The reaction O-[C3H9Si]* + Ru(EtCp)(dmpd) → O-Ru(EtCp)* + [C3H9Si]dmpd (Ru(EtCp)(dmpd) = (2,4-dimethylpentadienyl)(ethylcyclopentadienyl)ruthenium) at a full inhibitor layer of (dimethylamino)trimethylsilane (bound by SiMe3(NMe2) + H* → SiC3H9* + C2H7N; 2.8 per nm²) on amorphous SiO2 with 4.1 OH/nm² (10 Pa gas pressure, 1.45 nm² cell) was studied in transition-state theory on optB88-vdW//r2SCAN+rVV10 (remark: not checked against measurements; from a constrained structure, not a true saddle; one patch of a glass that a learned potential made; the slab has a lower form; with estimated vibrations), where its log10 of the rate constant from the adsorbed state in s⁻¹ at 250 °C equals -24.2.